Computed values

crystal; symmetry; system; method; remark; result
slab model of the monoclinic HfO2 (111) surface (P21/c, free-standing, 2 cation layers); -; pristine surface; r²SCAN+rVV10; not checked against measurements; "average bond length d_avg of surface O coordinated to 2 metal atoms 1.99 Å; average Bader charge of 2-fold coordinated surface O -1.27 e; average bond length d_avg of surface O coordinated to 3 metal atoms 2.13 Å; average Bader charge of 3-fold coordinated surface O -1.32 e; average bond length d_avg of surface O coordinated to 4 metal atoms 2.19 Å; average Bader charge of 4-fold coordinated surface O -1.33 e"
amorphous InGaZnO4 of low density (5.24 g/cm³); -; "O atom (bonded to 2 In, 1 Ga and 1 Zn; 2.74 Å from the defect) at an O vacancy (charge +2; the missing O was bonded to 1 In, 1 Ga and 1 Zn; nearest metals In at 2.2 Å, Zn at 2.7 Å, Ga at 2.8 Å, Zn at 3.0 Å and Zn at 3.2 Å)"; LAK on r²SCAN geometries; "such values missed their lab check; a learned potential made the glass"; ¹⁷O C_Q 3.14 MHz
α-cristobalite SiO2(101) with 4.9 single silanols per nm²; -; "band of the wag of CH2 bonded to C and Si (mixed with the rock of CH3 bonded to C; one mode per cell) at the reacting site after the step O-H* + Si(nPr)(OMe)3 → O-Si(nPr)(OMe)2* + MeOH, 1.6 nm² cell"; rev-vdW-DF2; "not checked against measurements; the product may have lower forms"; infrared intensity per cell for polarization perpendicular to the surface 1.2 km/mol
reaction Co(NO)* → Co* + NO* on Co/Si-terminated CoSi(100) precovered with 15.4 Si per nm²; -; periodic surface cell of 1.17 square nanometres; harmonic transition-state theory on RPBE//rev-vdW-DF2; "the surface itself rearranges; the layer rearranges into a higher form than its reference, and a lower one may exist; the program warned about an electronic state"; log10 of the reverse rate coefficient in s⁻¹ per surface site at 300 °C, for unit coverages of the reacting species 1.1
the gas-phase dissociation AlBr3(NCMe)⁺ → AlBr2(NCMe) + Br⁺; -; NCMe: acetonitrile; ωB97M-V//ωB97X-D3(BJ); not checked against measurements; fragmentation energy at 0 K 7.16 eV
bare Mo(110) slab; -; "reaction C4H10O3P* + H2O → BuPO3H2 + OH* at a full inhibitor layer of butylphosphonic acid (bound by BuPO3H2 → PC4H10O3* + ½ H2; 5.9 per nm²), 1.54 nm² periodic slab model"; r²SCAN+rVV10; "this method missed its lab check on layers' densities and losses; a higher saddle may lie on the way; includes a rearrangement of the surface; other bonds change too"; reaction barrier from the adsorbed state 0.72 eV
Mo2N; #141; vacancy-mediated titanium diffusion, Mo-site substitutional–vacancy pair, vacancy also on the Mo site; optB86b-vdW on r²SCAN geometries; "not checked against measurements; the host's order may not be its lowest; the perfect host can distort, which makes this less sure; may not be converged with the cell's size"; solute–vacancy binding enthalpy at 0 K (positive when the pair is bound) -0.27 eV
N dangling bond (backed by two Si) with S in place of the N near the interface of nitrided SiO2 on Si(001); -; 2.0 Å deep in a-SiO2, measured from interface 2; HISS; "one site in one model; not checked against measurements"; passivation reaction energy (negative if exothermic) exchanging atoms with orthorhombic S8 and N2 molecules (Fermi level at mid-gap of Si) -0.87 eV